At the DFT-PBE level, hexagonal LaRu3Si2 (space group P6/mmm, #191) shows a density of states within about 0.2 eV of the Fermi level of 0.873 states/eV per atom. According to DFT (LDA), trigonal CoNi2Si3Zr3 (space group P3m1, #156) has a density of states within about 0.2 eV of the Fermi level of 0.563 states/eV per atom.